First-principles data

HSE06-D3(BJ)//r2SCAN+rVV10 gives the reaction N-H* + Al(iBu)3 → N-Al(iBu)2* + isobutane (Al(iBu)3 = triisobutylaluminium) on amorphous Si3N4 with 4.3 NH2 and 4.3 NH per nm² (2.33 nm² cell) (remark: r2SCAN+rVV10 missed its lab check on barriers; a lower path may exist; its edge-sharing tetrahedra may be unusually reactive; one patch of a glass that a learned potential made; the slab has a lower form) a ΔE‡ (from the adsorbed state) of 1.18 eV and a transition-state energy relative to the separated reactants of -0.97 eV.

transition-state theory on rev-vdW-DF2//r2SCAN+rVV10 predicts that the reaction Ge-H* + MoCl5 → Ge-MoCl4* + HCl at a full inhibitor layer of (dimethylamino)trimethylsilane (bound by SiMe3(NMe2) + H* → SiC3H9* + C2H7N; 3.3 per nm²) on Si$_{0.5}$Ge$_{0.5}$(100) with OH on the Si end and H on the Ge end of each dimer, placed on alternate sides of the row (at a gas pressure of 10 Pa, in a 1.22 nm² simulation cell) (remark: not checked against measurements; an electron may have moved between the precursor and the surface; from a constrained structure, not a true saddle; one random arrangement of the alloy; with estimated vibrations) has a log10 of the first-order rate constant for reaction of the adsorbed species, in s⁻¹, at 400 °C of -17.6.

r2SCAN+rVV10 gives the reaction [CHO2]* + Ru(tmm)(CO)3 → [CHO2]Ru(tmm)(CO)2* + CO (Ru(tmm)(CO)3 = tricarbonyl(trimethylenemethane)ruthenium) at a full inhibitor layer of HCOOH (bound by HCOOH → CHO2* + ½ H2; 6.7 per nm²), less one molecule per cell, on bare Cu(111) (1.48 nm² cell) a length of the reacting Ru–O bond in the transition-state structure of 2.68 angstrom and a length of the reacting Ru–C bond in the transition-state structure of 2.57 angstrom.

transition-state theory on optB88-vdW//r2SCAN+rVV10 predicts that the reaction [C4H9S]* + Al(iBu)3 → iBu* + [C4H9S]Al(iBu)2 (Al(iBu)3 = triisobutylaluminium) at a full inhibitor layer of butanethiol (bound by BuSH → C4H9S* + ½ H2; 5.9 per nm²) on clean Mo(110) (at a gas pressure of 10 Pa, in a 1.54 nm² simulation cell) (remark: not checked against measurements; an inhibitor lifts off the surface, over an unknown barrier; from a constrained structure, not a true saddle; the final products' energy is unknown; with estimated vibrations) has a log10 of the site-normalised net rate (s⁻¹) at 150 °C, parallel reactions not considered of -65.2, a log10 of the site-normalised net rate (s⁻¹) at 250 °C, parallel reactions not considered of -53.5 and a log10 of the site-normalised net rate (s⁻¹) at 350 °C, parallel reactions not considered of -45.4.

transition-state theory on r2SCAN+rVV10 gives H2 adsorbed on a full inhibitor layer of butanoic acid (bound by nPrCOOH → C4H7O2* + ½ H2; 6.3 per nm²) on bare Ru(0001) (1.57 nm² cell, gas at 10 Pa) (remark: this method missed its lab check on layers' densities and losses) a log10(equilibrium coverage) of the molecularly adsorbed species at 250 °C, as a fraction of sites and with reactions neglected of -6.4.

transition-state theory on optB88-vdW//r2SCAN+rVV10 predicts that the reaction OH* + BuSH → SBu* + H2O (BuSH = butanethiol) on amorphous HfO$_2$ surface bearing 6.7 OH groups per nm² (at a gas pressure of 10 Pa, in a 1.19 nm² simulation cell) (remark: r2SCAN+rVV10 missed its lab check on sticking probabilities; one patch of a glass that a learned potential made) has a log10 of the site-normalised net rate (s⁻¹) at 150 °C, parallel reactions not considered of 3.3, a log10 of the site-normalised net rate (s⁻¹) at 250 °C, parallel reactions not considered of 3.1, a log10 of the site-normalised net rate (s⁻¹) at 350 °C, parallel reactions not considered of 2.8 and a log10 of the site-normalised net rate (s⁻¹) at 450 °C, parallel reactions not considered of 2.4.

transition-state theory on HSE06-D3(BJ)//r2SCAN+rVV10 gives the reaction MoO2Cl2 → MoO2Cl* + Cl* at a full inhibitor layer of aniline (bound by aniline + OH* → C6H6N* + H2O; 3.6 per nm²) on wurtzite CoO(0001) with 5.7 bridging OH per nm² (a model of native cobalt oxide) (at a gas pressure of 10 Pa, in a 1.40 nm² simulation cell) (remark: not checked against measurements; a higher saddle may lie on the way; from a constrained structure, not a true saddle; the product can fall back, so it assumes a further step that takes 1 s; with estimated vibrations) a log10 of the site-normalised net rate (s⁻¹) at 250 °C, parallel reactions not considered of 1.4, a log10 of the site-normalised net rate (s⁻¹) at 400 °C, parallel reactions not considered of 1.2 and a log10 of the site-normalised net rate (s⁻¹) at 550 °C, parallel reactions not considered of -0.9.

r2SCAN+rVV10 predicts that MoO2Cl2 adsorbed on GaN(0001) with θ(OH) = 0.75 and θ(H$_2$O) = 0.25 per top-layer Ga atom (cell footprint 1.05 nm²) (remark: not checked against measurements; includes a rearrangement of the surface; the polar slab has an unscreened field; the slab has a lower form) has a molecular ΔE$_{ads}$ (negative for binding) of -1.63 eV.

ωB97M-V//r2SCAN+rVV10 gives the reaction O-H* + InCp → O-In* + CpH (InCp = (cyclopentadienyl)indium) at a full inhibitor layer of (dimethylamino)trimethylsilane (bound by SiMe3(NMe2) + H* → SiC3H9* + C2H7N; 2.7 per nm²) on amorphous Al$_2$O$_3$ surface bearing 7.2 OH groups per nm² (cell footprint 1.11 nm²) (remark: not checked against measurements; one patch of a glass that a learned potential made; the slab has a lower form) a transition-state energy relative to the separated reactants of 0.31 eV, a ΔE‡ (from the adsorbed state) of 1.04 eV, a change in transition-state energy on inhibition, inhibited minus uninhibited, most favourable site on each surface of 0.25 eV, a final-state energy with products adsorbed, relative to reactants at infinite separation of -0.90 eV and a reaction energy between isolated reactants and isolated products of -0.37 eV.

transition-state theory on r2SCAN+rVV10 predicts that MoOCl4 adsorbed on OCH$_3$-functionalized α-cristobalite SiO$_2$(101) (4.9 groups nm⁻²) (cell footprint 1.63 nm²) (remark: not checked against measurements) has an Arrhenius activation energy of molecular desorption at 250 °C of 0.62 eV, a log10 of the attempt frequency for molecular desorption in s⁻¹ at 250 °C of 17.3, a log10 k$_{des}$ (k$_{des}$ in s⁻¹) for desorption of the intact molecule at 150 °C of 10.0, a log10 k$_{des}$ (k$_{des}$ in s⁻¹) for desorption of the intact molecule at 250 °C of 11.4, a log10 k$_{des}$ (k$_{des}$ in s⁻¹) for desorption of the intact molecule at 350 °C of 12.3 and a log10 k$_{des}$ (k$_{des}$ in s⁻¹) for desorption of the intact molecule at 450 °C of 13.0.

r2SCAN+rVV10 gives MoCl5 adsorbed on pristine tetragonal W$_2$N(001) adopting the β-Mo$_2$N structure (cell footprint 1.46 nm²) (remark: not checked against measurements; the slab has a lower form) a molecular ΔE$_{ads}$ (negative for binding) of -8.21 eV.

transition-state theory on optB88-vdW//r2SCAN+rVV10 gives the reaction Si-H* + Hf(OiPr)4 → Si-OiPr* + HfH(OiPr)3 (Hf(OiPr)4 = tetraisopropoxohafnium) on silicon (100) surface, 2×1 dimer reconstruction, with one hydrogen atom on each dimer atom (at a gas pressure of 10 Pa, in a 2.36 nm² simulation cell) (remark: r2SCAN+rVV10 missed its lab check on sticking probabilities) an Arrhenius activation energy E$_a$ with the adsorbed state as initial state, T = 250 °C of 0.94 eV, a log10 of the first-order rate constant for reaction of the adsorbed species, in s⁻¹, at 250 °C of 2.8, a log10 of the backward rate constant (s⁻¹) at 250 °C of 7.2 and a log10 of the reaction probability at 250 °C of -7.5.

transition-state theory on rev-vdW-DF2//r2SCAN+rVV10 gives bis(cyclopentadienyl)ruthenium adsorbed on amorphous InGaZnO$_4$ surface bearing 6.9 OH groups per nm² (cell footprint 1.16 nm²) (remark: not checked against measurements; one patch of a glass that a learned potential made; the slab has a lower form) an Arrhenius activation energy of molecular desorption at 250 °C of 0.73 eV, a log10 k$_{des}$ (k$_{des}$ in s⁻¹) for desorption of the intact molecule at 150 °C of 7.8, a log10 k$_{des}$ (k$_{des}$ in s⁻¹) for desorption of the intact molecule at 250 °C of 9.5, a log10 k$_{des}$ (k$_{des}$ in s⁻¹) for desorption of the intact molecule at 350 °C of 10.6 and a log10 k$_{des}$ (k$_{des}$ in s⁻¹) for desorption of the intact molecule at 450 °C of 11.4.

ωB97M-V//r2SCAN+rVV10 predicts that the reaction MoO2Br* + H2 → MoHO2* + HBr on hydroxylated monoclinic ZrO2(-111), with 4.5 bridging OH per nm², carrying the product of O-H* + MoO2Br2 → O-MoO2Br* + HBr (1.33 nm² cell) (remark: not checked against measurements; the adsorbed and transition states count from slightly different forms of the surface; the reference surface relaxed to a lower form) has a ΔE‡ (from the adsorbed state) of 1.85 eV.

r2SCAN+rVV10 gives the reaction [C4H9S]* + Hf(MeCp)2Me2 → Me* + [C4H9S]Hf(MeCp)2Me (Hf(MeCp)2Me2 = dimethylbis(methylcyclopentadienyl)hafnium) at a full inhibitor layer of butanethiol (bound by BuSH → C4H9S* + ½ H2; 6.1 per nm²), less one molecule per cell, on clean W(110) (cell footprint 1.48 nm²) (remark: not checked against measurements; from a constrained structure, not a true saddle; the reference layer relaxed to a lower form) a transition-state energy relative to the separated reactants of 5.04 eV and a ΔE‡ (from the adsorbed state) of 5.69 eV.

r2SCAN+rVV10 gives the reaction Co(CO)3(NO) → O* + C3CoNO3* at a full inhibitor layer of butanethiol (bound by BuSH → C4H9S* + ½ H2; 5.6 per nm²) on bare TiN(100) (1.78 nm² cell) (remark: an unconfirmed saddle; the inhibitors move aside, over an unknown barrier; the reference layer relaxed to a lower form) a length of the reacting N–O bond in the transition-state structure of 1.81 angstrom, a length of the reacting N–Ti bond in the transition-state structure of 1.96 angstrom and a length of the reacting O–Ti bond in the transition-state structure of 1.99 angstrom.

r2SCAN+rVV10 gives (1-ethyl-1,4-cyclohexadiene)(ethylbenzene)ruthenium adsorbed on amorphous MoO$_3$ with 4.1 × 10¹⁴ OH/cm² (model of Mo native oxide) (cell footprint 1.46 nm²) (remark: not checked against measurements; one patch of a glass that a learned potential made) a molecular ΔE$_{ads}$ (negative for binding) of -2.33 eV.

optB88-vdW//r2SCAN+rVV10 gives the reaction [C4H11O3P]* + Ru(tmm)(CO)3 → [C4H11O3P]Ru(tmm)(CO)2* + CO (Ru(tmm)(CO)3 = tricarbonyl(trimethylenemethane)ruthenium) at a full inhibitor layer of butylphosphonic acid (bound by BuPO3H2 + OH* → PC4H10O3* + H2O; 3.8 per nm²), less one molecule per cell, on model Ru native oxide: disordered RuO$_2$ overlayer on Ru(0001), 3.8 OH per nm² (cell footprint 1.57 nm²) (remark: not checked against measurements; an unconfirmed saddle; its electronic state is in doubt; one patch of a glass that a learned potential made; the reference layer relaxed to a lower form) a transition-state energy relative to the separated reactants of 0.97 eV and a ΔE‡ (from the adsorbed state) of 1.75 eV.

transition-state theory on r2SCAN+rVV10 predicts that the reaction Ru(tmm)(CO)3 → Ru(tmm)(CO)2* + CO* (Ru(tmm)(CO)3 = tricarbonyl(trimethylenemethane)ruthenium) on pristine W-terminated WC(0001) surface (at a gas pressure of 10 Pa, in a 0.88 nm² simulation cell) (remark: this method missed its lab check on sticking probabilities; a lower path may exist; the adsorbed molecule has a nearly broken bond) has a log10 of the pre-exponential factor for the reaction from the adsorbed state in s⁻¹ at 250 °C of 13.3 and a log10 of the first-order rate constant for reaction of the adsorbed species, in s⁻¹, at 250 °C of 9.4.

transition-state theory on rev-vdW-DF2//r2SCAN+rVV10 gives MoCl5 adsorbed on a full inhibitor layer of pyridine (bound by pyridine → C5H4N* + ½ H2; 5.2 per nm²), less one molecule per cell, on bare TaN(100), cubic phase, distorted (at a gas pressure of 10 Pa, in a 1.54 nm² simulation cell) (remark: not checked against measurements; each molecule is taken to wait as the bound ion; its electronic state is in doubt; the adsorbed precursor is ionized, so this holds only at about one per cell; the ideal slab's distortion is peculiar to this cell; with estimated vibrations) a log10(equilibrium coverage) of the molecularly adsorbed species at 400 °C, as a fraction of sites and with reactions neglected of -0.1.

r2SCAN+rVV10 gives MoCl5 adsorbed on a full inhibitor layer of trimethoxy(propyl)silane (bound by Si(nPr)(OMe)3 + H* → SiC5H13O2* + CH4O; 1.6 per nm²), less one molecule per cell, on amorphous Ta2O5 with 4.7 OH per nm² (1.27 nm² cell) (remark: one patch of a glass that a learned potential made; the slab has a lower form) a closest approach of the molecule's Cl to any surface H atom of 2.07 angstrom, a closest approach of the molecule's Mo to any surface O atom of 2.12 angstrom, a vertical distance of the precursor's Mo above the undisturbed layer's highest heavy atom of 1.4 angstrom and a Bader charge of the adsorbate of -0.11 e.

transition-state theory on rev-vdW-DF2//r2SCAN+rVV10 gives the reaction Ru(tmm)(CO)3 → Ru(tmm)(CO)2* + CO* (Ru(tmm)(CO)3 = tricarbonyl(trimethylenemethane)ruthenium) at a full inhibitor layer of butanethiol (bound by BuSH → C4H9S* + H*; 4.4 per nm²) on adsorbate-free (010) face of NiSi (Miller indices referred to the Pnma cell with b shortest) (at a gas pressure of 10 Pa, in a 1.13 nm² simulation cell) (remark: not checked against measurements; a by-product's leaving isn't counted; the product can fall back, so it assumes a further step that takes 1 s; the slab has a lower form; with estimated vibrations) a log10 of the site-normalised net rate (s⁻¹) at 150 °C, parallel reactions not considered of -31.9, a log10 of the site-normalised net rate (s⁻¹) at 250 °C, parallel reactions not considered of -28.8 and a log10 of the site-normalised net rate (s⁻¹) at 350 °C, parallel reactions not considered of -26.7.

transition-state theory on rev-vdW-DF2//r2SCAN+rVV10 gives the reaction Hf(NMe2)4 → C8H23HfN4* + H* (by C-H scission; Hf(NMe2)4 = tetrakis(dimethylamido)hafnium) at a full inhibitor layer of butanethiol (bound by BuSH → C4H9S* + H*; 2.5 per nm²), less one molecule per cell, on TiC(100) (clean surface) (at a gas pressure of 10 Pa, in a 1.21 nm² simulation cell) (remark: not checked against measurements; crowded by its periodic images; the product can fall back, so it assumes a further step that takes 1 s; with estimated vibrations) a log10 of the site-normalised net rate (s⁻¹) at 150 °C, parallel reactions not considered of -24.1, a log10 of the site-normalised net rate (s⁻¹) at 250 °C, parallel reactions not considered of -21.1 and a log10 of the site-normalised net rate (s⁻¹) at 350 °C, parallel reactions not considered of -20.7.

transition-state theory on optB88-vdW//r2SCAN+rVV10 predicts that the reaction MoO2Cl2 → MoO2Cl* + Cl* at a full inhibitor layer of (dimethylamino)trimethylsilane (bound by SiMe3(NMe2) + H* → SiC3H9* + C2H7N; 2.8 per nm²), less one molecule per cell, on ZnO(0001) (wurtzite, hydroxylated, bridging OH 5.6/nm²) (at a gas pressure of 10 Pa, in a 1.44 nm² simulation cell) (remark: not checked against measurements; the polar slab has an unscreened field; the product can fall back, so it assumes a further step that takes 1 s; with estimated vibrations) has a log10 of the site-normalised net rate (s⁻¹) at 250 °C, parallel reactions not considered of 3.0, a log10 of the site-normalised net rate (s⁻¹) at 400 °C, parallel reactions not considered of 2.6 and a log10 of the site-normalised net rate (s⁻¹) at 550 °C, parallel reactions not considered of 1.0.

transition-state theory on rev-vdW-DF2//r2SCAN+rVV10 gives the reaction [C6H5N]H* + CoCp(CO)2 → [C6H5N]Co(CO)2* + CpH (CoCp(CO)2 = dicarbonyl(cyclopentadienyl)cobalt) at a full inhibitor layer of aniline (bound by aniline → C6H6N* + ½ H2; 2.0 per nm²), less one molecule per cell, on clean Co(0001) (at a gas pressure of 10 Pa, in a 1.47 nm² simulation cell) (remark: not checked against measurements; other bonds change too; with estimated vibrations) a log10 of the first-order rate constant for reaction of the adsorbed species, in s⁻¹, at 250 °C of 0.8.

transition-state theory on HSE06-D3(BJ)//r2SCAN+rVV10 gives the reaction Ru(chd)(cymene·H)* + H2 → Ru(cymene·H)(H2)* + chd on amorphous WO3 with 4.1 OH per nm² (a model of tungsten's native oxide), carrying the product of O-H* + Ru(cymene)(chd) → O-Ru(chd)(cymene·H)* (at a gas pressure of 10 Pa, in a 1.46 nm² simulation cell) (remark: not checked against measurements; a higher saddle may lie on the way; a lower path may exist; an unconfirmed saddle; from a constrained structure, not a true saddle; one patch of a glass that a learned potential made; with estimated vibrations) a log10 of the site-normalised net rate (s⁻¹) at 150 °C, parallel reactions not considered of -8.1, a log10 of the site-normalised net rate (s⁻¹) at 250 °C, parallel reactions not considered of -5.8, a log10 of the site-normalised net rate (s⁻¹) at 350 °C, parallel reactions not considered of -4.2 and a log10 of the site-normalised net rate (s⁻¹) at 450 °C, parallel reactions not considered of -3.0.

transition-state theory on optB88-vdW//r2SCAN+rVV10 predicts that bis(2,4-dimethylpentadienyl)ruthenium adsorbed on clean Pt(111) (at a gas pressure of 10 Pa, in a 1.07 nm² simulation cell) (remark: not checked against measurements; its electronic state is in doubt; the adsorbed molecule has a nearly broken bond) has a log10(equilibrium coverage) of the molecularly adsorbed species at 250 °C, as a fraction of sites and with reactions neglected of 0.0.